baddeleyite-type hafnium oxide, nearest-neighbor H_i–H_i pair, spin state with total moment 1 μB for defect charge +1 and 0 μB for defect charge 0, metastable form of the defect at charge 0; DD-r²SCAN (remark: one charge is never the lowest (negative U)); mass-weighted displacement ΔQ between charge states +1 and 0: 2.25 amu^½ Å; peak atomic displacement for the +1/0 charge-state pair: 0.12 Å